First-principles data

crystal; case; method; remark; result
H-passivated Si(110) (initially one H per top-layer Si) with HCl added at a coverage of 4.8 nm⁻²; recoil ejection of Cl from the surface, outward normal impulse on an outermost chlorine atom bound to 1 surface silicon atom, recoil energy 4.766 eV, one trajectory in a 1.25 nm² simulation cell at 0 K; r2SCAN molecular dynamics; -; "polar emission angle of Cl(SiH2) on clearing the surface 56 °; E∥ of Cl(SiH2) as it clears the surface 0.21 eV; internal (rotational + vibrational) kinetic energy of the ejected Cl(SiH2) as it comes clear 0.78 eV; slab kinetic energy as Cl(SiH2) clears the surface 0.57 eV; displacement of the most displaced slab atom as the departing Cl(SiH2) clears the surface 0.69 Å"
α-cristobalite SiO2(101) with 4.9 F per nm², then modified (O replaced by 2 F: 3.7 per nm²); recoil ejection of SiF3 from the surface, SiF3 launched as a whole with 10.96 eV along the outward normal, its Si having 1 bond to surface O and lying 1.02 Å below the outermost atom, 1.63 nm² surface cell, T = 0 K, single trajectory; r2SCAN molecular dynamics; -; "polar emission angle of SiF3O on clearing the surface 35 °; E∥ of SiF3O as it clears the surface 0.28 eV; internal (rotational + vibrational) kinetic energy of the ejected SiF3O as it comes clear 0.12 eV; slab kinetic energy as SiF3O clears the surface 1.17 eV; displacement of the most displaced slab atom as the departing SiF3O clears the surface 2.97 Å"
a-HfO2 with each replaced O exchanged for 2 F, 2.5 per nm², starting from the bare surface; recoil ejection of HfF from the surface, HfF given 17.18 eV along the outward surface normal as one unit, bound to the surface by 2 Hf-O and 2 Hf-F bonds, Hf 1.83 Å beneath the top atom, 1.19 nm² cell, T = 0 K, one MD run; r2SCAN molecular dynamics; a learned potential made the glass; "polar emission angle of HfF3O on clearing the surface 18 °; E∥ of HfF3O as it clears the surface 0.31 eV; internal (rotational + vibrational) kinetic energy of the ejected HfF3O as it comes clear 2.05 eV; slab kinetic energy as HfF3O clears the surface 1.18 eV; displacement of the most displaced slab atom as the departing HfF3O clears the surface 0.48 Å"
hydroxylated wurtzite ZnO(0001), with 5.6 bridging OH per nm²; recoil ejection of Zn from the surface, 12.24 eV primary knock-on atom Zn, 2.37 Å deeper than the outermost atom, 4 Zn–O bonds to the slab, directed along the normal toward vacuum, 1.08 nm² cell, 0 K, one simulation; r2SCAN molecular dynamics; -; "polar emission angle of Zn(OH) on clearing the surface 11 °; E∥ of Zn(OH) as it clears the surface 0.09 eV; internal (rotational + vibrational) kinetic energy of the ejected Zn(OH) as it comes clear 0.55 eV; slab kinetic energy as Zn(OH) clears the surface 1.48 eV; displacement of the most displaced slab atom as the departing Zn(OH) clears the surface 1.85 Å"
(110) surface of tungsten, initially bare, with 7.1 chlorine atoms added per square nanometer; recoil ejection of W from the surface, one trajectory following a 13.18 eV push of W directly away from the surface along its normal, 10 W-W and 2 W-Cl bonds holding it, 1.93 Å beneath the uppermost atom, 0.85 nm² cell at 0 K; r2SCAN molecular dynamics; -; "polar emission angle of WCl on clearing the surface 20 °; E∥ of WCl as it clears the surface 0.04 eV; internal (rotational + vibrational) kinetic energy of the ejected WCl as it comes clear 0.47 eV; slab kinetic energy as WCl clears the surface 1.37 eV; displacement of the most displaced slab atom as the departing WCl clears the surface 1.84 Å"
rearranged amorphous Si3N4 with NH2 and NH, then modified by adding 6.9 HF per nm²; recoil ejection of SiF2 from the surface, single trajectory, recoil energy 14.59 eV, whole SiF2 group kicked along the outward surface normal, 2 Si–N bonds to the surface, group's Si atom 3.41 Å below the topmost atom, 1.16 nm² cell, 0 K; r2SCAN molecular dynamics; a learned potential made the glass; "polar emission angle of SiF3 on clearing the surface 25 °; E∥ of SiF3 as it clears the surface 0.11 eV; internal (rotational + vibrational) kinetic energy of the ejected SiF3 as it comes clear 0.44 eV; slab kinetic energy as SiF3 clears the surface 3.07 eV; displacement of the most displaced slab atom as the departing SiF3 clears the surface 2.14 Å"